At the PET-MAD (a learned potential) level, a Σ27(115) grain boundary in Cu with C at interstitial site 2 shows a segregation energy per defect of 0.143 eV and an excess volume of 0.493 Å.